{"compound": "Ta₆W₅Mo", "space_group": "No. 71", "system": "neutral Ta-site vacancy (next to 1 Mo and 7 W), 24-atom cell", "method": "OFR2", "mean density of states in a window of roughly ±0.4 eV centred on EF [states/eV per atom]": 0.840}
{"compound": "CoNi₄", "space_group": "No. 87", "system": "(0 0 1)-oriented surface, 5.2 Å film", "method": "r²SCAN+rVV10", "vacuum work function [eV]": 4.92}
{"compound": "PtAgCu₈Al₂", "space_group": "No. 1", "system": "In-on-Ag substitution, 1 in 4", "method": "HSE", "substitution energy E_sub [eV]": -0.25}
{"compound": "bct elemental silicon", "space_group": "No. 139", "expt.": "Si (diamond structure, Fd-3m): band gap = 1.1 eV (0 K)", "method": "PBE0", "calculated energy gap [eV]": 1.58}
{"compound": "CoTeBr", "space_group": "Cm", "system": "neutral Te vacancy, 36-atom cell, from the pure elements", "method": "MS1", "remark": "doubtful: it includes the strain energy of another functional's geometry", "defect formation energy [eV]": 2.03}
{"compound": "YbPb", "space_group": "No. 123", "method": "HISS", "remark": "doubtful", "mean density of states in a window of roughly ±0.2 eV centred on EF [states/eV per atom]": 0.294, "mean carrier speed at the Fermi energy [10⁵ m/s]": 11.77}
{"compound": "MgAuCuO₄", "space_group": "No. 74", "method": "r²SCAN", "unit cell dimension a [Å]": 5.452, "lattice constant b [Å]": 5.789, "c [Å]": 11.82}
{"compound": "vanadium(III) oxyfluoride (VOF)", "space_group": "No. 92", "system": "(1 0 0)-oriented surface, 9.2 Å film", "method": "GGA-PBEsol", "magnetic moment [μ_B/atom]": 0.67}
{"compound": "TlTaSe₃", "space_group": "No. 62", "system": "(0 0 1)-oriented surface, 7.4 Å film", "method": "r²SCAN+D3(BJ)-ATM", "calculated energy gap [eV]": 0.57}
{"compound": "HfZrAg", "space_group": "No. 107", "system": "(1 1 0)-oriented surface, 6.8 Å film", "method": "PET-OMat-S (machine-learned potential)", "surface formation energy [J m-2]": 1.68}
{"compound": "Zn3STe2", "space_group": "Cc", "method": "r²SCAN", "V/N [A^3/atom]": 25.2}
{"compound": "FePd₂Ni₅", "space_group": "No. 139", "system": "(1 0 0)-oriented surface, 3.6 Å film", "method": "GGA-PBEsol", "mean NN distance [Å]": 2.374, "height difference between the highest and lowest nuclei in the film [Å]": 2.002, "shortest interatomic contact [Å]": 2.308}